compound	space group	case	functional	remark	enthalpy relative to the C2/m phase [meV/atom]
selenium	Pbam	at p = 1 GPa	LAK	doubtful: it includes the strain energy of another functional's geometry	-121.1